DFT results

crystal & case & method & remark & total energy relative to the ferroelectric orthorhombic phase (Pca21) [meV per formula unit] \\
\hline
Ti:ZrO$_2$ in the antipolar Pbca phase, 6.25 cation% Ti & unstressed, disorder represented by a single Zr$_{30}$Ti$_2$O$_{64}$ quasirandom cell & DFT (LDA) & not checked against measurements & -11.2 \\
ZrO$_2$, o-phase, Pbca, antipolar & cell relaxed to zero stress & HSE06 on r²SCAN+rVV10 geometries & not checked against measurements & -7.4 \\
t-ZrO$_2$:Bi (P42/nmc) with 6.25% Bi on the cation sublattice and 1.56% charge-compensating V_O on the O sublattice & unstressed, disorder represented by a single Zr$_{30}$Bi$_2$O$_{63}$ quasirandom cell & DFT-r2SCAN & the same calculation in r2SCAN+rVV10 missed its lab check & 13.7 \\
Al,Ga-codoped t-Hf$_{0.5}$Zr$_{0.5}$O$_2$ (P42/nmc) with 6.25% Al and 6.25% Ga on the cation sublattice and 3.12% of O sites vacant for charge compensation & unstressed, disorder represented by a single Hf$_{14}$Zr$_{14}$Al$_2$Ga$_2$O$_{62}$ quasirandom cell & DFT-r2SCAN & the same calculation in r2SCAN+rVV10 missed its lab check; the polar phase is strongly distorted; the tetragonal cell is distorted, and is tetragonal only on average & -30.8 \\
cation–anion co-doped tetragonal ZrO$_2$ (P42/nmc) with Al on 6.25% of cation sites and F on 3.12% of anion sites & unstressed, disorder represented by a single Zr$_{30}$Al$_2$O$_{62}$F$_2$ quasirandom cell & r²SCAN+rVV10 & this method missed its lab check & 1.7 \\
antipolar orthorhombic (Pbca) Hf0.5Zr0.5O2 with Ga on 6.25% of the cation sites and Ta on 6.25% of the cation sites & stress-free, one quasi-random Hf14Zr14Ga2Ta2O64 cell & HSE06 on r²SCAN+rVV10 geometries & not checked against measurements & 9.4 \\
Zr-doped t-HfO$_2$ (P42/nmc) at 25% of cation sites, with dopants filling successive neighbouring cation planes perpendicular to the polar-phase b axis & no external stress, supercell composition Hf$_{24}$Zr$_8$O$_{64}$ & HSE06 on r²SCAN+rVV10 geometries & the same calculation in r2SCAN+rVV10 missed its lab check & 65.9 \\
antipolar orthorhombic HfO$_2$ (space group Pbca) in which aluminum and cerium substitute for 12.5% and 6.25% of the cations, respectively, and 3.12% of the oxygen sites are left empty to compensate & unstressed, disorder represented by a single Hf$_{26}$Al$_4$Ce$_2$O$_{62}$ quasirandom cell & DFT-PBEsol & not checked against measurements & -9.7 \\